Calculated properties

Task: estimate the LDA result for AbA/BcB/CaC-stacked 3-layer MoSe₂ (sites lettered from the bottom, anions in capitals, in an applied vertical field D/ε0, positive upward, atoms held fixed, steps are vacuum above minus below, without the applied field's own drop) (remark: not checked against measurements).
Answer: ΔV at D/ε_0 = -2 V/nm -3524.1 mV, ΔV at D/ε_0 = -1 V/nm -1831.7 mV, ΔV at D/ε_0 = -0.4 V/nm -816.1 mV, ΔV at D/ε_0 = 0 V/nm -138.9 mV, ΔV at D/ε_0 = 0.4 V/nm 538.2 mV and ΔV at D/ε_0 = 1 V/nm 1553.8 mV